DFT results

With r2SCAN meta-GGA, we obtain for Al at the Mo(110)/TiN(001) coincidence interface (substituting on the most compressed Mo site, one solute atom per 0.84 nm², matched at 12:10 surface cells, rotated by 26.2°, TiN strained by -1.9% and -4.1%) (remark: not checked against measurements; an idealized interface, with no sites tried inside the TiN) a dopant or impurity segregation energy, bulk Mo substitutional site as zero (negative if trapped) of 0.10 eV.